{"formula": "ordered GeTe0.25Se0.75", "sg": "No. 160", "xc": "G0W0 from r2SCAN (with r2SCAN's spin-orbit coupling added)", "smallest direct bandgap in single-shot GW (G₀W₀) with spin–orbit effects [eV]": 0.37, "calculated offset of the smallest direct gap above the band gap in G0W0 with SOC [eV]": 0.06}